Calculated properties

MnFeF6 (C2/c), transition: Néel by r2SCAN+U fit to orders → mean-field T_N from exchange constants fitted to magnetic orderings 246 K, paramagnetic Curie temperature θp by total-energy mapping of magnetic orders -182 K
CoCrO(AsO4) (C2/c), transition: Néel by r2SCAN+U fit to orders → mean-field T_N from exchange constants fitted to magnetic orderings 76 K, paramagnetic Curie temperature θp by total-energy mapping of magnetic orders -14 K, magnon band width W_mag (fit to spin configurations) 20 meV, spin-wave speed c from a spin model fitted to the energies of magnetic orderings 3.1 km s⁻¹
K2FeIO6 (Fm-3m), transition: Néel by r2SCAN+U fit to orders → mean-field T_N from exchange constants fitted to magnetic orderings 132 K, paramagnetic Curie temperature θp by total-energy mapping of magnetic orders -395 K, magnon band width W_mag (fit to spin configurations) 27 meV, spin-wave speed c from a spin model fitted to the energies of magnetic orderings 16.2 km s⁻¹
VF2 (P42/mnm), transition: Néel by r2SCAN+U+rVV10 fit to orders → mean-field T_N from exchange constants fitted to magnetic orderings 30 K, paramagnetic Curie temperature θp by total-energy mapping of magnetic orders -21 K [measured: Curie-Weiss temperature -90 K (rutile, magnetic susceptibility)]